First-principles data

Task: estimate the r2SCAN+rVV10 result for a nanosheet of Bi3Ga2SbTe9 in Cm (1 layer).
Answer: formation energy from the elements -0.15 eV per atom

Task: estimate the rev-vdW-DF2 result for Au2Nb in Cmcm (remark: doubtful: it includes the strain energy of another functional's geometry).
Answer: formation energy from the elements -0.13 eV per atom

Task: estimate the DFT-r2SCAN result for Ag4CoSc5 in P4/mmm.
Answer: formation energy from the elements -0.30 eV per atom

Q: What does r2SCAN+D3(BJ)+SOC give for C4Hf2SiTi in P3m1 (remark: doubtful: it includes the strain energy of another functional's geometry)?
A: The formation energy from the elements is -0.30 eV per atom.

Task: estimate the DFT-PBEsol result for Pt10PbGeP2 in I4/mmm.
Answer: formation energy from the elements -0.28 eV per atom

Task: estimate the DFT-HSE06 result for CoMnS3 in P21/m (remark: doubtful: it includes the strain energy of another functional's geometry).
Answer: formation energy from the elements -0.47 eV per atom

Q: What does rVV10 give for I2S2Zr in P-1?
A: The formation energy from the elements is -1.23 eV per atom.

Task: estimate the DFT-HSE06 result for Ag3In6Sr2 in P-62m (remark: doubtful: it includes the strain energy of another functional's geometry).
Answer: formation energy from the elements -0.31 eV per atom